When the recoil ejection of SiCl from the surface of (111)-oriented Si slab with each top Si atom singly terminated by Cl (kick 25° from the outward normal at a random open azimuth to the group SiCl as a whole, which has 3 Si-Si bonds to the surface and whose Si lies 2.06 Å below the highest atom, 1.15 nm² cell at 0 K, one trajectory after a recoil of 9.819 eV) is calculated with r2SCAN molecular dynamics, the largest slab-atom displacement at the moment the ejected SiCl comes clear is 0.29 Å.

We ran r2SCAN on Se on the O site in sapphire (aluminum(III) oxide) (net spin 0 μB at charge +4 and 1 μB at charge +3) (remark: it has rearranged away from the named sites; one charge is never the lowest (negative U); an unsure charge correction; from an extrapolated curve; such barriers missed their lab check, and real ones can be far lower) and found that its classical electron capture barrier at charge +4 from the configuration coordinate diagram is 2.36 eV.

We ran ωB97M-V without VV10//ωB97X-D3(BJ) on gaseous Ru(CO)4(PH3) (name: tetracarbonyl(phosphine)ruthenium) (remark: not checked against measurements) and found that its electronic contribution to the mean static polarizability is 18.7 Å^3.

When gaseous Ta(NEt2)3⁻ (doublet, anion of: tris(diethylamido)tantalum) is calculated with ωB97X-D3(BJ) (remark: more diffuse functions might bind the anion more; the ion is at best metastable), the zero-point energy correction is 11.262 eV.